Within SCAN0, Ba3SrZr2S4Te4 (No. 38) is found to have a computed band gap Eg of 1.46 eV.
intermetallic Rh2In2Sn (No. 164) was studied in HISS+SOC, where its mean density of states in a window of roughly ±0.2 eV centred on EF equals 0.324 states/eV per atom.
The (101) face of intermetallic Ta4Mo (No. 139) (d_slab = 9.5 Å) was studied in DFT-LDA, where its mean density of states in a window of roughly ±0.2 eV centred on EF equals 1.041 states/eV per atom.
Within GGA-PBEsol, the neutral Pd vacancy (VPd) (next to 12 Pd) in intermetallic CaPd7 (No. 225) (32-atom simulation cell, Pd-rich chemical potentials) is found to have a formation enthalpy of 2.22 eV.
Within HSE, a neutral Au vacancy in Ca2PdAu (P4/mmm) (32-atom cell) is found to have a mean density of states in a window of roughly ±0.4 eV centred on EF of 0.377 states/eV per atom.
The neutral P vacancy (VP) (next to 2 Al and 2 In) in indium gallium aluminum phosphide In2GaAl3P6 (No. 5) (36 atoms per supercell, pure elements as reference) was studied in DFT-LDA (remark: doubtful: it includes the strain energy of another functional's geometry), where its formation enthalpy equals 3.14 eV.
Within GGA-PBEsol, Se-site Cl (ClSe) (site 4 of 6) in a sheet of palladium zirconium tungsten selenide PdZrWSe6 (1-in-18 replacement) is found to have a mean density of states in a window of roughly ±0.4 eV centred on EF of 0.254 states/eV per atom.
K-site Ba (BaK) in potassium sodium ruthenium oxide KNaRu2O6 (No. 15) (1-in-4 replacement) was studied in r²SCAN+D3(BJ) (remark: not the ground state), where its net spin magnetic moment per cell equals 7 μB and its highest spin moment of any atom equals 0.491 μB.
A (111) film of SrTl3 (about 8 Å thick) was studied in HSEsol (remark: doubtful: the k-mesh, or the interpolation on it, may be too coarse), where its mean density of states in a window of roughly ±0.2 eV centred on EF equals 0.606 states/eV per atom.
Within GGA-PBEsol, the (101) face of intermetallic Hf5AlPb2 (No. 140) (d_slab = 9.8 Å) is found to have a γ_surf of 1.71 J m⁻².
Zr2Si (I4/mcm) was studied in r²SCAN+rVV10, where its mean density of states in a window of roughly ±0.4 eV centred on EF equals 0.511 states/eV per atom.
Within PET-MAD-S 1.6 (machine-learned potential), PdAu8 (I4/mmm) (remark: without LO-TO splitting) is found to have an ω_max(Γ) of 138 1/cm.
Within r²SCAN, the potassium lanthanum bromide K3LaBr6 (No. 148) is found to have an a-axis lattice constant of 8.311 angstrom and a lattice parameter c of 20.52 angstrom.
Within HSE, the (11-20) surface of MgBe2Zn2S5 (R3m) (7.3 Å film) is found to have an average distance from each atom to its closest neighbor of 2.177 angstrom, a separation of the film's two opposite outermost atomic planes of 6.192 angstrom and a shortest interatomic distance d_min of 2.009 angstrom.
Within r²SCAN, Rh-site Pt (PtRh) in intermetallic Rh2AgSn4 (No. 166) (1-in-8 replacement) is found to have an a-axis lattice constant of 4.294 angstrom, a lattice parameter c of 28.04 angstrom, an average distance from the impurity site to the 8 nearest atoms of 2.762 angstrom and a lattice volume change on a per-atom basis of 0.592 %.
Within r²SCAN+D3(BJ), an isolated sheet of titanium sulfide TiS2 (No. 160) (thickness 1 layer) is found to have an E_vac − E_VBM of 7.06 eV.
the bismuth lead tin oxide Bi2PbSnO6 (No. 146) was studied in GGA-PBEsol (remark: doubtful: the cell is unstable against strain in DFT), where its elastic modulus C44 equals 25.63 GPa, its Voigt-Reuss-Hill Poisson ratio ν_VRH equals 0.445, its vL (polycrystal) equals 3.305 km s⁻¹, its transverse sound velocity vt of the polycrystalline aggregate equals 1.043 km s⁻¹ and its ΘD (elastic) equals 141.3 K.
Within HSE, Si-site Ni (NiSi) in MgSiO3 post-perovskite (1-in-6 replacement) is found to have a computed widest band gap in the vicinity of the Fermi level of 3.946 eV and a computed ε(lowest unoccupied) − ε(highest occupied) of 2.673 eV. As measured, undoped MgSiO3 (enstatite, Pbca) has a band gap of 8.8 eV (300 K, normal-incidence specular reflectance).
The (010) face of intermetallic La2Ni2Ga (No. 15) (d_slab = 11.0 Å) was studied in r²SCAN, where its average distance from each atom to its closest neighbor equals 2.607 angstrom, its separation of the film's two opposite outermost atomic planes equals 9.840 angstrom and its shortest interatomic distance d_min equals 2.333 angstrom.
Within GGA-PBEsol, the (100) face of intermetallic SrRh2Ga2 (No. 129) (d_slab = 4.3 Å) (remark: doubtful) is found to have a mean density of states in a window of roughly ±0.2 eV centred on EF of 0.416 states/eV per atom.
N substituting for O in BeO (Pm-3n) (1 in 24) was studied in HSE, where its computed widest band gap in the vicinity of the Fermi level equals 3.116 eV, its computed ε(lowest unoccupied) − ε(highest occupied) equals 2.893 eV, its net spin magnetic moment per cell equals 1 μB and its highest spin moment of any atom equals 0.502 μB. Experiment gives undoped BeO (P63mc) a band gap of 10.5 eV (300 K, average over anisotropy).
Within r²SCAN+rVV10, the (11-20) face of intermetallic Mo2Ru3Ni (No. 156) (d_slab = 4.1 Å) is found to have a WF of 4.30 eV.
The (100) surface of Sr2Ni3 (Immm) (8.4 Å film) was studied in r²SCAN, where its WF equals 2.70 eV.
OsRuRh8 (P2/m) was studied in HSE, where its bulk modulus B equals 313 GPa.